## amorphous Ga-Zn oxide (Ga:Zn = 1:5), Zn atom (neighbours O at 1.88, 1.99 and 2.01 Å; nearest metal Ga at 2.70 Å; 1.94 Å from the defect) at an O vacancy with one H 3.4 Å away (charge 0; as H on metal; the missing O was bonded to 1 Ga and 3 Zn; the metals nearest to the vacant site are Ga at 1.6 Å, Zn at 1.9 Å, Zn at 2.4 Å, Zn at 2.5 Å and Zn at 3.3 Å)
LAK on r2SCAN geometries results
remark: not checked against measurements; a learned potential made the glass; the structure isn't a minimum in HSE06; the isotropic part lacks core polarization; this form is never the stable one in HSE06
A_iso(⁶⁷Zn): 126 MHz
principal ⁶⁷Zn HFCC (smallest in magnitude): 113 MHz
intermediate-magnitude principal value of the ⁶⁷Zn hyperfine tensor: 117 MHz
largest-magnitude ⁶⁷Zn A-tensor principal component: 147 MHz